{"formula": "In₂O₃ in the amorphous state", "case": "In atom (bonded to 5 O and 1 H; to 5 O without the defect; 2.02 Å from the defect) at an O vacancy holding one H (charge +1; as H on metal; the missing O was bonded to 4 In; nearest metals In at 2.3 Å, In at 2.4 Å, In at 2.5 Å, In at 2.5 Å and In at 3.0 Å)", "xc": "LAK on r²SCAN geometries", "remark": "such values missed their lab check, which had only other elements; a learned potential made the glass; the sign means little, as η is near 1", "¹¹⁵In NMR quadrupolar coupling parameter C_Q [MHz]": -96}
{"formula": "amorphous In-Zn oxide (In:Zn = 2:1)", "case": "In atom (neighbours O at 2.12, 2.13, 2.14 and 2.14 Å; H at 1.87 Å; nearest metal In at 3.13 Å; 1.87 Å from the defect) at interstitial H (charge -1; as H on metal; nearest metals In at 1.9 Å, In at 2.0 Å, Zn at 2.5 Å, Zn at 2.8 Å and In at 3.0 Å)", "xc": "HSE06 on r²SCAN geometries", "remark": "such values missed their lab check, which had only other elements; a learned potential made the glass; usually not the lowest form at this charge", "¹¹⁵In NMR quadrupolar coupling parameter C_Q [MHz]": 174, "EFG asymmetry parameter η": 0.86}
{"formula": "amorphous InGaO_x (In/Ga = 2/1)", "case": "In atom (bonded to 6 O; 2.64 Å from the defect) at interstitial H (charge -1; as a hydroxyl; nearest metals In at 2.4 Å, Ga at 2.4 Å, In at 2.6 Å, In at 2.6 Å and In at 3.1 Å)", "xc": "HSE06 on r²SCAN geometries", "remark": "such values missed their lab check, which had only other elements; a learned potential made the glass; metals trap two of the electrons, and in HSE06 such forms are almost never as stable as charge +1; includes a lasting rearrangement of the glass", "¹¹⁵In NMR quadrupolar coupling parameter C_Q [MHz]": 279}
{"formula": "amorphous InZnO_x (In/Zn = 5/1)", "case": "In atom (bonded to 5 O; 2.82 Å from the defect) at interstitial H (charge +1; as a hydroxyl; nearest metals In at 2.6 Å, In at 2.6 Å, In at 2.6 Å, In at 2.8 Å and In at 3.4 Å)", "xc": "r2SCAN", "remark": "such values missed their lab check, which had only other elements; a learned potential made the glass", "¹¹⁵In NMR quadrupolar coupling parameter C_Q [MHz]": 227, "EFG asymmetry parameter η": 0.39}
{"formula": "amorphous mixed oxide of indium, gallium and zinc in the atomic proportions 10:1:1", "case": "In atom (bonded to 5 O; 3.40 Å from the defect) at an O vacancy with one H 2.3 Å away (charge -1; as H on metal; the missing O was bonded to 3 In; the metals nearest to the vacant site are In at 1.5 Å, In at 1.9 Å, In at 2.3 Å, In at 3.1 Å and In at 3.5 Å)", "xc": "HSE06 on r²SCAN geometries", "remark": "such values missed their lab check, which had only other elements; a learned potential made the glass; it may ionize in a larger cell; metals trap two of the electrons, and in HSE06 such forms are almost never as stable as charge +1", "¹¹⁵In NMR quadrupolar coupling parameter C_Q [MHz]": 143}